C8H10N2 (P21/c), at 4 GPa by non-SCC DFTB+LJ (tight binding) (remark: doubtful) → CBM effective mass 7.17 m_e
ordered ZrS₁.₅Se₀.₅ (C2/m) by PET-MAD-S 1.6+D3(BJ) (machine-learned potential) (remark: without LO-TO splitting) → highest Γ-point phonon frequency 328 1/cm